Q: What does SevenNet-l3i5 (machine-learned potential) give for β-TiAl2O5 [Cmcm]?
A: The volume is 10.5 Å^3/atom.

Task: estimate the MS-PBEl result for SnCu2MgSe4 [P-42m].
Answer: D(E) averaged from about 0.2 eV below to about 0.2 eV above EF 0.136 states/eV per atom

Q: What does LDA give for BeLiAs [P4/nmm] (+3% biaxial strain in the (100) plane)?
A: The strain energy per atom is 11.05 meV atom⁻¹ and the ⟨σ∥⟩ (tension positive) is 4.117 GPa.

Q: What does OFR2 give for Ag2Pt3Sr [P6/mmm]?
A: The volume is 19.2 Å^3/atom.

Task: estimate the SevenNet-l3i5 (machine-learned potential) result for L1₂-ordered AgPt3.
Answer: softest optical mode frequency at q = 0 (negative if unstable) 105.5 1/cm

Task: estimate the MACE-MPA-0 (machine-learned potential) result for NiNb2 [P63/mmc] (remark: without LO-TO splitting).
Answer: highest Γ-point phonon frequency 175 1/cm

Task: estimate the MACE-MPA-0 (machine-learned potential) result for EuCuGe3 [I4mm].
Answer: C44 36.82 GPa, Poisson's ratio (Hill) 0.322, isotropic aggregate VP 3.643 km s⁻¹, shear sound speed (polycrystalline) 1.867 km s⁻¹ and Debye temperature from elastic constants 229.0 K

Q: What does HSE06 give for Pb2Cd2S3Se [R-3m] (+1.2% shear strain between [1-100] and [0001])?
A: The calculated minimum direct energy gap is 1.409 eV, the strain energy per atom is 0.351 meV atom⁻¹ and the shear stress τ is 0.393 GPa.

Q: What does sX-LDA give for SnCdSe2 [P63mc]?
A: The volume is 29.9 Å^3/atom.

Q: What does rev-vdW-DF2 give for Nb3Te2 [I4/mmm]?
A: The ΔHf is -0.29 eV/atom.

Task: estimate the r2SCAN+rVV10 result for Zn4S3Te [Pmm2].
Answer: ρ 4.627 g/cc, mean NN distance 2.423 Å, lattice constant a 4.062 Å, lattice parameter b 8.079 Å, unit-cell parameter c 5.307 Å and average bond length from S to its 4 closest atoms 2.398 Å

Q: What does SevenNet-0 (machine-learned potential) give for ZnPt2ScBa [I-4m2]?
A: The C44 is 21.76 GPa, the Poisson's ratio (Hill) is 0.362, the isotropic aggregate VP is 3.160 km s⁻¹, the shear sound speed (polycrystalline) is 1.468 km s⁻¹ and the Debye temperature from elastic constants is 173.8 K.

Q: What does HSE06 give for MgPb4Se2Te3 [R3m]?
A: The softest optical mode frequency at q = 0 (negative if unstable) is 30.28 1/cm.

Q: What does PET-OMAD-S (machine-learned potential) give for TiTa2Si2C5 [P3m1] (-4.5% biaxial strain in the (11-20) plane) (remark: without LO-TO splitting)?
A: The highest Γ-point phonon frequency is 842 1/cm.

Task: estimate the HSE06 result for Cs3FBr2 [P-3m1].
Answer: ΔHf -2.18 eV/atom

Q: What does PBEsol give for CuAu-ordered GaAlAs2 [P-4m2] (-2.25% biaxial strain in the (100) plane)?
A: The strain energy per atom is 11.04 meV atom⁻¹ and the ⟨σ∥⟩ (tension positive) is -3.451 GPa.